Task: estimate the HSE06 on r2SCAN geometries result for heavily beryllium-doped silicon (Fd-3m, 3.12% of sites substituted, 1.5×10²¹ cm⁻³) (periodically repeated neutral dopants, lattice constants fixed at the undoped r2SCAN values, no SOC) (remark: not checked against measurements).
Answer: doping-induced valence band edge shift (aligned at the host cores) 0.366 eV, remaining spectral weight at the top of the valence band 91 %, projection of the VBM state onto Be 7.2 %, ΔE_CBM (doped minus undoped, host cores aligned) 0.164 eV, spectral weight retained by the conduction band edge 98 % and Be character at the bottom of the conduction band 1.2 %

Task: estimate the TASK on r2SCAN geometries result for InGaZnO4 (R3m) with As on 11.1% of the Ga sites (1.4×10²¹ cm⁻³) (crystal with Ga and Zn in separate layers, periodic array of neutral dopants, at the undoped r2SCAN lattice, site symmetry m, no spin-orbit coupling) (remark: not checked against measurements; another form is close in energy, and other methods may prefer it).
Answer: doping-induced valence band edge shift (aligned at the host cores) -0.004 eV, remaining spectral weight at the top of the valence band 99 % and projection of the VBM state onto As 0.1 %

Task: estimate the TASK on r2SCAN geometries result for the R3m phase of InGaZnO4 with silicon impurities occupying 4% of the zinc lattice sites (4.9×10²⁰ per cm³) (ordered uncharged dopants of point symmetry m, crystal with separate gallium and zinc layers, r2SCAN-optimized lattice of the undoped material, spin-orbit effects ignored) (remark: not checked against measurements).
Answer: doping-induced valence band edge shift (aligned at the host cores) -0.021 eV, remaining spectral weight at the top of the valence band 82 %, projection of the VBM state onto Si 0.0 %, ΔE_CBM (doped minus undoped, host cores aligned) -0.079 eV, spectral weight retained by the conduction band edge 99 % and Si character at the bottom of the conduction band 0.2 %

Task: estimate the LAK on r2SCAN geometries result for Pb-doped InGaZnO4 (R3m, 25% of In sites substituted, 3.1×10²¹ cm⁻³) (periodically doped crystal, Ga and Zn segregated by layer, neutral dopants, cell held at the pristine r2SCAN size and shape, no spin-orbit interaction) (remark: not checked against measurements; its carriers are neither clearly free nor bound).
Answer: doping-induced valence band edge shift (aligned at the host cores) -0.002 eV, remaining spectral weight at the top of the valence band 99 %, projection of the VBM state onto Pb 0.1 % and VBM spin splitting (minority − majority) 0.009 eV